rev-vdW-DF2 run on SiF2I on Si/Ti-terminated Ti5Si3(0001) (remark: the program warned about an electronic state; some starts fell apart, so it may be short-lived) finished: shortest F-Ti distance (adsorbate F, surface Ti) = 2.47 Å, shortest Si-Ti distance (adsorbate Si, surface Ti) = 2.59 Å, shortest I-Ti distance (adsorbate I, surface Ti) = 3.01 Å, longest fluorine-silicon bond length in the adsorbate = 1.66 Å, r(Si–I) within the adsorbate = 2.55 Å